Calculated properties

* a (10-14) grain boundary in Ru with O in hole 1 and O in hole 2: LDA (CP2K, on a learned potential's structure) area-specific resistance 0.94 fΩ m²
* S-doped Mo Σ3(111) grain boundary (interstitial site 1): r2SCAN excess volume ΔV/A 0.936 angstrom, area-specific resistance 1.252 fΩ m²
* Ru (10-12) GB + C interstitial (site #1): r²SCAN (our DFT code, on a learned potential's structure, mesh ang: 28, transmission mesh ang: 180) area-specific resistance 0.668 fΩ m²
* a Σ3(112) grain boundary in W with P for its roomy atom: r2SCAN energy of segregation per defect -1.04 eV, grain boundary excess energy -0.52 J m-2, excess volume ΔV/A 1.02 angstrom, area-specific resistance 1.651 fΩ m²
* oxygen on Ru(0001), after 2 L of O2 at 200 K: kinetic Monte Carlo on BEEF-vdW (VASP) coverage of adsorbed oxygen 0.52 ML
* F hopping along Ge(for Si³⁺)-O-Si³⁺ at a Si(110)/SiO2 interface, model D (across 13: Si-O-Si 137°) with charge -1: HSE06 (VASP, on relaxed structures, arrangements: 3, test path: True) E_mig 1.80 eV
* O/Ru(1 ML)/Rh/Ru(0001) system subjected to +2% strain: the mean of r²SCAN and BEEF-vdW E_ads(O) at 1/4 ML -2.98 eV, E_ads(O) from 1/4 to 1/2 ML -2.51 eV, adsorption energy E_ads of the O added between 1/2 and 1 ML -1.90 eV, work function change at 1/4 ML 0.21 eV, vertical vibrational frequency of oxygen at a coverage of 1/4 monolayer 446 cm^-1, energy cost of switching the first and second atomic layers with O on the surface 0.039 eV atom⁻¹
* B_Si at the a-Ti0.33Si0.67/Si contact (plane 3, site 4, 4 Si neighbours, sample 4): r²SCAN (our DFT code, unrelaxed) bulk-to-site segregation energy -0.09 eV, ΔSBH for electrons 0.740 eV
* oxygen adlayer formed by exposing Ti(0001) to 100 langmuirs of O2 at 300 K: kinetic Monte Carlo on BEEF-vdW (VASP) coverage of adsorbed oxygen 1 ML
* As dopant occupying Si site 1 in layer 1 of an amorphous Ti0.50(Si,Ge)0.50 contact to Si0.5Ge0.5 (3 Ge and 1 Si nearest neighbors, sample 15): HSE06 (VASP, unrelaxed) bulk-to-site segregation energy -0.91 eV, ΔSBH for electrons -0.650 eV
* B for Ge in plane 1 (site 5, with 4 Ti and 2 Ge as neighbours) at a contact of amorphous Ti0.50(Si,Ge)0.50 on Si0.5Ge0.5, wide sample 9: HSE06 (our DFT code, unrelaxed) bulk-to-site segregation energy -0.25 eV, ΔSBH for electrons 0.038 eV
* As hop across Si-O-Si unit no. 1 (119°), along Si(IV)-O-Si(IV), in SiO2 glass (model A): HSE06 formation energy E_f relative to the atom in bulk crystalline Si 3.38 eV
* Al for Si in plane 3 (site 1, with 4 Si as neighbours) at a contact of amorphous Ti0.50Si0.50 on Si, sample 2: r2SCAN added volume ΔV from the dopant 0.0293 Å3, energy retained once the dopant has been removed 0.00039 eV, magnitude of the volume change remaining once the dopant is removed 0.11 Å3
* adsorbed oxygen on a single-layer Pt skin on Ir(111) (slab strained by +2%): r²SCAN (VASP) E_ads(O) at 1/4 ML -0.94 eV, vertical vibrational frequency of oxygen at a coverage of 1/4 monolayer 450 cm^-1
* Sn for Si in the film (site 1, with 1 Ti and 3 Si as neighbours) at a contact of amorphous Ti0.50Si0.50 on Si, sample 10: HSE06 + spin-orbit coupling bulk-to-site segregation energy -0.18 eV, ΔSBH for electrons -0.019 eV
* O/Re(0001) (ε = +1%): the mean of r²SCAN and BEEF-vdW E_ads(O) at 1/4 ML -3.63 eV, energy cost of switching the first and second atomic layers with O on the surface 0.00 eV atom⁻¹